[HSE06//r2SCAN+rVV10] hydroxylated α-Al2O3(1-102), with 4.1 terminal OH and 4.1 bridging OH per nm², after adsorbing 4.9 HCl per nm², 1.22 nm² cell (remark: the starting surface has a lower form): highest occupied level of the slab's upper half (relative to vacuum) = -8.34 eV, lowest unoccupied level of the slab's upper half (relative to vacuum) = -1.50 eV
[r2SCAN+rVV10] NH₂/H-terminated GaN(101̄0) (NH₂ on every top Ga, H on every top N) with 4.1 HF nm⁻² adsorbed, 0.99 nm² cell: highest occupied level of the slab's upper half (relative to vacuum) = -5.21 eV, lowest unoccupied level of the slab's upper half (relative to vacuum) = -2.28 eV
[HSE06//r2SCAN+rVV10] a rearranged form of bare β-Si3N4(0001), after replacing 0.7 N per nm² by 3 Br each, 1.50 nm² cell (remark: a rebuilt layer, which a real surface needn't reach): highest occupied level of the slab's upper half (relative to vacuum) = -7.10 eV, lowest unoccupied level of the slab's upper half (relative to vacuum) = -3.08 eV
[HSE06//r2SCAN+rVV10] H-capped 4H-SiC(0001) with 1.0 H per nm² swapped for Br (one H on every top Si before exchange), 0.98 nm² cell (remark: on the hexagonally stacked one of this polytype's two terraces; r2SCAN+rVV10 missed its lab check on level shifts): highest occupied level of the slab's upper half (relative to vacuum) = -6.92 eV, lowest unoccupied level of the slab's upper half (relative to vacuum) = -3.26 eV